Simulation summary

| Formula | Space group | Case | Method | Surface energy σ [J m⁻²] |
|---|---|---|---|---|
| AlRh<sub>2</sub>Fe<sub>3</sub>(101) slab | P4/mmm, No. 123 | - | DFT-r2SCAN | 2.62 |
| Mo4Cr4Re4Si23 | C2 | (001) surface, no spin | DFT-r2SCAN | 2.10 |